When Cd2Zn2STe3 (Pmm2) is calculated with Stillinger-Weber (force field), the bulk modulus K is 52 GPa.

We ran rVV10 on SnTe<sub>4</sub>Zr (P3m1) and found that its bulk modulus K is 28 GPa.

We ran r²SCAN on Mn3PtN (P-4m2) and found that its bulk modulus K is 136 GPa.

When AgCuLa<sub>2</sub> (Fm-3m) is calculated with MACE-MPA-0 (machine-learned potential), the bulk modulus K is 49 GPa.

We ran HSE on NSnSr (P4/nmm) and found that its bulk modulus K is 67 GPa.

We ran MACE-MPA-0 (machine-learned potential) on ZnSiO3 (R-3c) and found that its bulk modulus K is 106 GPa. When ZnSiO3 (ilmenite) is measured, the bulk modulus is 216 GPa (K' assumed 4, static compression XRD).

We ran GGA-PBEsol on AlC<sub>2</sub>SbZr<sub>4</sub> (P-6m2) and found that its bulk modulus K is 137 GPa.

We ran PET-OMat-S (machine-learned potential) on V3Mo3Au2 (R32) and found that its bulk modulus K is 213 GPa.